Computed values

- HgZnSiO<sub>4</sub> (space group I-4): r2SCAN meta-GGA magnetization M 0.00 μB per atom
- Ra<sub>2</sub>Ge (space group Pnma): r2SCAN meta-GGA enthalpy of formation -0.47 eV atom⁻¹
- Zn<sub>2</sub>Ge<sub>2</sub>AsP<sub>3</sub> (space group C2): r2SCANh (remark: without LO-TO splitting) highest-frequency Γ mode without LO–TO splitting 392 1/cm
- (SF<sub>3</sub>)(BF<sub>4</sub>) (space group R3): optB86b-vdW density ρ 2.05 g/cm3, signed distance to the hull of all other phases (positive above) 28 meV atom⁻¹
- TaO(AsO<sub>4</sub>) (space group P4/n): r2SCAN meta-GGA magnetization M 0.00 μB per atom
- antiperovskite Na<sub>3</sub>HTe: r2SCAN meta-GGA enthalpy of formation -0.80 eV atom⁻¹
- ScB<sub>3</sub>C<sub>3</sub> (space group P-62m): r2SCAN meta-GGA magnetization M 0.00 μB per atom
- AuSbS<sub>2</sub> (space group P2<sub>1</sub>/c): HSE06+D3 average lattice thermal conductivity without isotope scattering at 300 K from the Boltzmann transport equation using HSE06 1.89 W/mK